Computed values

[HSE06 on r2SCAN geometries] amorphous InGaZnO4 of low density (4.75 g/cm³), Zn atom (bonded to 4 O; 3.37 Å from the defect) at interstitial H (charge -1; as H on metal; nearest metals Ga at 1.6 Å, Zn at 2.4 Å, Ga at 3.3 Å, Zn at 3.4 Å and Zn at 3.5 Å) (remark: such values missed their lab check; a learned potential made the glass; usually not the lowest form at this charge): quadrupole coupling C_Q of ⁶⁷Zn = -25.5 MHz